Calculated properties

Cu2Nb (P6/mmm) by r2SCAN -> volume-normalized absorption cross section of a small nanosphere in water (400–700 nm) 12 μm²/μm³, volume-normalized absorption cross section of a small nanosphere in water (700–1350 nm) 2.8 μm²/μm³
AgPd6Ge (P4/mmm) by r2SCAN -> volume-normalized absorption cross section of a small nanosphere in water (400–700 nm) 17 μm²/μm³, volume-normalized absorption cross section of a small nanosphere in water (700–1350 nm) 4.7 μm²/μm³
Mg5Sn2Ge2 (Cmce) by r2SCAN -> volume-normalized absorption cross section of a small nanosphere in water (400–700 nm) 9.8 μm²/μm³, volume-normalized absorption cross section of a small nanosphere in water (700–1350 nm) 3.5 μm²/μm³
ZnPd6 (R-3m) by r2SCAN -> volume-normalized absorption cross section of a small nanosphere in water (400–700 nm) 19 μm²/μm³, volume-normalized absorption cross section of a small nanosphere in water (700–1350 nm) 4.1 μm²/μm³
Al2NiTi (P4/mmm) by r2SCAN -> volume-normalized absorption cross section of a small nanosphere in water (400–700 nm) 16 μm²/μm³, volume-normalized absorption cross section of a small nanosphere in water (700–1350 nm) 5.7 μm²/μm³
VTi5C6 (C2/m) by r2SCAN -> volume-normalized absorption cross section of a small nanosphere in water (400–700 nm) 10 μm²/μm³, volume-normalized absorption cross section of a small nanosphere in water (700–1350 nm) 5.1 μm²/μm³
Nb6Mo5Zn (Immm) by r2SCAN -> volume-normalized absorption cross section of a small nanosphere in water (400–700 nm) 10 μm²/μm³, volume-normalized absorption cross section of a small nanosphere in water (700–1350 nm) 3.1 μm²/μm³
RhPt2Zn (P4/mmm) by r2SCAN -> volume-normalized absorption cross section of a small nanosphere in water (400–700 nm) 13 μm²/μm³, volume-normalized absorption cross section of a small nanosphere in water (700–1350 nm) 3.6 μm²/μm³
TiRhPtCu (Pmmm) by r2SCAN -> volume-normalized absorption cross section of a small nanosphere in water (400–700 nm) 7.0 μm²/μm³, volume-normalized absorption cross section of a small nanosphere in water (700–1350 nm) 1.8 μm²/μm³
RhLaS (P-6m2) by r2SCAN -> volume-normalized absorption cross section of a small nanosphere in water (400–700 nm) 13 μm²/μm³, volume-normalized absorption cross section of a small nanosphere in water (700–1350 nm) 2.2 μm²/μm³
Bi2AuSm (P4/nmm) by r2SCAN+rVV10 -> volume-normalized absorption cross section of a small nanosphere in water (400–700 nm) 13 μm²/μm³, volume-normalized absorption cross section of a small nanosphere in water (700–1350 nm) 3.8 μm²/μm³
La2NiAu (Pmc21) by r2SCAN -> volume-normalized absorption cross section of a small nanosphere in water (400–700 nm) 19 μm²/μm³, volume-normalized absorption cross section of a small nanosphere in water (700–1350 nm) 4.9 μm²/μm³
Mn4CoRu3 (P4/mmm) by r2SCAN -> volume-normalized absorption cross section of a small nanosphere in water (400–700 nm) 10 μm²/μm³, volume-normalized absorption cross section of a small nanosphere in water (700–1350 nm) 4.6 μm²/μm³
SnGa3Zn4La2 (P-4m2) by r2SCAN -> volume-normalized absorption cross section of a small nanosphere in water (400–700 nm) 12 μm²/μm³, volume-normalized absorption cross section of a small nanosphere in water (700–1350 nm) 4.9 μm²/μm³
Ca3Mg3Ga8 (Immm) by r2SCAN -> volume-normalized absorption cross section of a small nanosphere in water (400–700 nm) 10 μm²/μm³, volume-normalized absorption cross section of a small nanosphere in water (700–1350 nm) 4.4 μm²/μm³
MoWV (I4mm) by r2SCAN -> volume-normalized absorption cross section of a small nanosphere in water (400–700 nm) 10 μm²/μm³, volume-normalized absorption cross section of a small nanosphere in water (700–1350 nm) 4.0 μm²/μm³
Ag4Ca3Si2 (C2/m) by r2SCAN -> volume-normalized absorption cross section of a small nanosphere in water (400–700 nm) 28 μm²/μm³, volume-normalized absorption cross section of a small nanosphere in water (700–1350 nm) 6.4 μm²/μm³
InPt3Mg2 (P-3m1) by r2SCAN -> volume-normalized absorption cross section of a small nanosphere in water (400–700 nm) 24 μm²/μm³, volume-normalized absorption cross section of a small nanosphere in water (700–1350 nm) 4.0 μm²/μm³
SrPd12B6 (R-3m) by r2SCAN -> volume-normalized absorption cross section of a small nanosphere in water (400–700 nm) 19 μm²/μm³, volume-normalized absorption cross section of a small nanosphere in water (700–1350 nm) 5.5 μm²/μm³
Ga2Au6Ge (C2/m) by r2SCAN -> volume-normalized absorption cross section of a small nanosphere in water (400–700 nm) 15 μm²/μm³, volume-normalized absorption cross section of a small nanosphere in water (700–1350 nm) 2.6 μm²/μm³
SrCa6Mg5 (Cmmm) by r2SCAN -> volume-normalized absorption cross section of a small nanosphere in water (400–700 nm) 44 μm²/μm³, volume-normalized absorption cross section of a small nanosphere in water (700–1350 nm) 4.9 μm²/μm³
hexagonal YSi2 by r2SCAN -> volume-normalized absorption cross section of a small nanosphere in water (400–700 nm) 13 μm²/μm³, volume-normalized absorption cross section of a small nanosphere in water (700–1350 nm) 3.8 μm²/μm³
Sr2RhPtN (P4/mmm) by r2SCAN -> volume-normalized absorption cross section of a small nanosphere in water (400–700 nm) 21 μm²/μm³, volume-normalized absorption cross section of a small nanosphere in water (700–1350 nm) 5.4 μm²/μm³
Sn2Pd3Sr2 (C2/m) by r2SCAN -> volume-normalized absorption cross section of a small nanosphere in water (400–700 nm) 22 μm²/μm³, volume-normalized absorption cross section of a small nanosphere in water (700–1350 nm) 5.6 μm²/μm³
Sc3Pd2PtIn3 (P-62m) by r2SCAN -> volume-normalized absorption cross section of a small nanosphere in water (400–700 nm) 17 μm²/μm³, volume-normalized absorption cross section of a small nanosphere in water (700–1350 nm) 4.8 μm²/μm³
ZrRhZn4 (F-43m) by r2SCAN -> volume-normalized absorption cross section of a small nanosphere in water (400–700 nm) 9.1 μm²/μm³, volume-normalized absorption cross section of a small nanosphere in water (700–1350 nm) 2.2 μm²/μm³
Y6As2P3S (C2/m) by r2SCAN -> volume-normalized absorption cross section of a small nanosphere in water (400–700 nm) 11 μm²/μm³, volume-normalized absorption cross section of a small nanosphere in water (700–1350 nm) 5.6 μm²/μm³
SnAl2SrSi (P3m1) by r2SCAN -> volume-normalized absorption cross section of a small nanosphere in water (400–700 nm) 6.3 μm²/μm³, volume-normalized absorption cross section of a small nanosphere in water (700–1350 nm) 1.9 μm²/μm³
AlAg4Li4 (I4/mmm) by r2SCAN -> volume-normalized absorption cross section of a small nanosphere in water (400–700 nm) 26 μm²/μm³, volume-normalized absorption cross section of a small nanosphere in water (700–1350 nm) 2.7 μm²/μm³
ZnPdTi2 (I4/mmm) by r2SCAN -> volume-normalized absorption cross section of a small nanosphere in water (400–700 nm) 18 μm²/μm³, volume-normalized absorption cross section of a small nanosphere in water (700–1350 nm) 6.4 μm²/μm³
Al2GaNb (I-4m2) by r2SCAN -> volume-normalized absorption cross section of a small nanosphere in water (400–700 nm) 6.5 μm²/μm³, volume-normalized absorption cross section of a small nanosphere in water (700–1350 nm) 1.7 μm²/μm³
Ag6Ga5 (C2/m) by r2SCAN -> volume-normalized absorption cross section of a small nanosphere in water (400–700 nm) 8.8 μm²/μm³, volume-normalized absorption cross section of a small nanosphere in water (700–1350 nm) 2.0 μm²/μm³